Calculated properties

compound, space group, system, method, remark, density of states within about 0.4 eV of the Fermi energy [states/eV per atom]
CaLa₆Te₈, "I4/mmm, no. 139", "neutral La vacancy (V(La)), 30-atom supercell", HISS, doubtful, 0.243
Y2Pt3Cu, P63/mmc, -, DFT (r2SCAN), -, 0.401